DFT results

BaSrBiTaO6 (space group Cm) by r²SCAN → direction-averaged optical dielectric constant 5.032, static refractive index n(0) averaged over directions 2.243
orthorhombic ordered Ga₀.₇₅Al₀.₂₅P₀.₅As₀.₅ (space group Pmm2), at 1.5 GPa by GGA-PBEsol (remark: doubtful) → direction-averaged optical dielectric constant 10.95, static refractive index n(0) averaged over directions 3.309
trigonal Sc₂SSeH₂ (space group P-3m1) by r²SCAN (remark: doubtful) → direction-averaged optical dielectric constant 10.15, static refractive index n(0) averaged over directions 3.186
tetragonal AgGaSnO₄ (space group I-4) by r²SCAN (remark: doubtful) → direction-averaged optical dielectric constant 3.796, static refractive index n(0) averaged over directions 1.948
tetragonal AlB₂N₂P (space group I-4m2) by GGA-PBEsol (remark: doubtful) → direction-averaged optical dielectric constant 7.477, static refractive index n(0) averaged over directions 2.734
tetragonal Zr₃GeO₈ (space group I-42m) by r²SCAN+D3(BJ) → direction-averaged optical dielectric constant 4.781, static refractive index n(0) averaged over directions 2.187, optical anisotropy Δn (ne − no) -0.084
monoclinic LuGaNb₂O₈ (space group Cm) by EV93 → direction-averaged optical dielectric constant 4.365, static refractive index n(0) averaged over directions 2.089
AlIn3S4Se2 (space group Cm) by GGA-PBEsol → direction-averaged optical dielectric constant 5.265, static refractive index n(0) averaged over directions 2.295